Boltzmann equation in r2SCAN+rVV10 gives monoclinic Rb₂Ge₂Se₅ [C2/c] (temperature: 200) an average κ_L at 200 K (BTE, r2SCAN) of 0.31 W/m·K, a lattice thermal conductivity along the least conductive direction at 200 K (BTE, r2SCAN) of 0.26 W/m·K, a max-to-min anisotropy ratio of the phonon thermal conductivity at 200 K from r²SCAN BTE calculations of 1.60, an average phonon broadening relative to mode frequency at 200 K from the BTE with the r2SCAN functional of 3.2 % and an off-diagonal share of the lattice thermal conductivity at 200 K from r2SCAN Boltzmann transport of 41 %.